Simulation summary

At the r2SCAN+rVV10 level, a neutral Al atom on Ga's site in H-covered GaP(001)-2×2 (one H on each dimer, 1.18 nm² cell) shows a mean distance from Al in the second atomic layer to its bonded host neighbours of 2.39 angstrom, a mean length of the Al atom's bonds to the host (in the fourth atomic layer) of 2.39 Å, an average Al–host bond length for Al in the sixth atomic layer of 2.36 angstrom, a mean length of the Al atom's bonds to the host (in the eighth atomic layer) of 2.37 Å and a mean length of the Al atom's bonds to the host (in the tenth atomic layer) of 2.36 Å.